Simulation summary

formula, symmetry, system, functional, "near-Fermi-level density of states (DOS, window half-width ≈ 0.4 eV) [states/eV per atom]"
Zr3Ti3GaSb2, P-62m, "Bi substituting for Sb, 1 in 6", PBEsol, 0.601